{"formula": "Mo2CoB2", "sg": "Immm", "xc": "DFT-PBEsol", "DOS within ~0.2 eV of EF [states/eV per atom]": 0.528}
{"formula": "AuNi7", "sg": "Fm-3m", "xc": "DFT-PBEsol", "DOS within ~0.2 eV of EF [states/eV per atom]": 1.681, "spin polarization ratio near the Fermi energy [%]": -80.47, "G_VRH [GPa]": 92.49, "Hill Young's modulus EH [GPa]": 243.3, "elastic modulus C11 [GPa]": 295.7, "elastic modulus C12 [GPa]": 181.8}
{"formula": "MgHfPtZn", "sg": "F-43m", "xc": "DFT (LDA)", "DOS within ~0.2 eV of EF [states/eV per atom]": 0.428, "average vF [10⁵ m/s]": 4.230, "G_VRH [GPa]": 63.00, "Hill Young's modulus EH [GPa]": 166.8, "elastic modulus C11 [GPa]": 200.7, "elastic modulus C12 [GPa]": 136.0}
{"formula": "Nb3Co", "sg": "Pm-3n", "xc": "WC", "DOS within ~0.2 eV of EF [states/eV per atom]": 0.872}
{"formula": "CdCN2", "sg": "R-3m", "xc": "MVS", "DOS within ~0.2 eV of EF [states/eV per atom]": 0.126}
{"formula": "MoCr7", "sg": "I4/mmm", "xc": "DFT-PBEsol", "DOS within ~0.2 eV of EF [states/eV per atom]": 0.724}
{"formula": "AgCu2I4", "sg": "P-42m", "case": "biaxial ε∥ = +1.2%, (001) plane", "xc": "DFT-HSE06", "remark": "doubtful: the k-mesh, or the interpolation on it, may be too coarse", "DOS within ~0.2 eV of EF [states/eV per atom]": 0.785}
{"formula": "ThSi2-type YSi2", "sg": "I41/amd", "case": "+3% biaxial strain in the (110) plane", "xc": "DFT-PBEsol", "DOS within ~0.2 eV of EF [states/eV per atom]": 0.388, "E_strain [meV/atom]": 18.58, "average in-plane stress (tensile positive) [GPa]": 5.077}
{"formula": "MgIr2In", "sg": "Fm-3m", "xc": "PBEsol+SOC", "DOS within ~0.2 eV of EF [states/eV per atom]": 0.367, "average vF [10⁵ m/s]": 6.960}
{"formula": "TaTi3Si4", "sg": "Pm", "xc": "HSEsol", "DOS within ~0.2 eV of EF [states/eV per atom]": 0.363}
{"formula": "WAl", "sg": "Pmma", "xc": "HISS", "DOS within ~0.2 eV of EF [states/eV per atom]": 0.400, "average vF [10⁵ m/s]": 5.736}
{"formula": "PtCu", "sg": "P4/nmm", "xc": "DFT-PBEsol", "DOS within ~0.2 eV of EF [states/eV per atom]": 0.824, "average vF [10⁵ m/s]": 4.242, "direction-averaged Drude plasma frequency [eV]": 6.653, "unscreened plasma energy in the basal plane [eV]": 7.286, "unscreened plasma frequency along c [eV]": 5.158, "ρ0λ averaged over transport directions [10⁻¹⁶ Ω m²]": 7.289}
{"formula": "CaNiRuGe2", "sg": "I-4m2", "xc": "SCAN", "DOS within ~0.2 eV of EF [states/eV per atom]": 0.326}
{"formula": "YbRu2P2", "sg": "I4/mmm", "xc": "DFT-PBEsol", "DOS within ~0.2 eV of EF [states/eV per atom]": 0.822}
{"formula": "Hg2Sn2As3Sb", "sg": "C2", "xc": "DFT (LDA)", "DOS within ~0.2 eV of EF [states/eV per atom]": 0.062}
{"formula": "SrAg4In", "sg": "F-43m", "case": "on the lattice of SrPt4In", "xc": "rSCAN", "DOS within ~0.2 eV of EF [states/eV per atom]": 0.408}